First-principles data

Q: What does HSE06 on r²SCAN geometries give for an In atom (bonded to 5 O; to 6 O without the defect; 3.30 Å from the defect) at interstitial H (charge -1; as H on metal; nearest metals Zn at 1.7 Å, In at 2.2 Å, In at 2.4 Å, Zn at 3.1 Å and In at 3.1 Å) in a-InZnO (In:Zn = 5:1) (remark: such values missed their lab check, which had only other elements; a learned potential made the glass; usually not the lowest form at this charge; includes a lasting rearrangement of the glass; the sign means little, as η is near 1)?
A: The ¹¹⁵In quadrupolar coupling constant C_Q is -256 MHz.

Task: estimate the HSE06 on r²SCAN geometries result for an In atom (bonded to 5 O; 3.56 Å from the defect) at interstitial H (charge -1; as H on metal; nearest metals Zn at 1.7 Å, In at 1.9 Å, Zn at 2.9 Å, Zn at 3.3 Å and Zn at 3.4 Å) in amorphous In-Zn oxide (In:Zn = 1:1) (remark: such values missed their lab check, which had only other elements; a learned potential made the glass; usually not the lowest form at this charge; includes a lasting rearrangement of the glass).
Answer: ¹¹⁵In quadrupolar coupling constant C_Q -178 MHz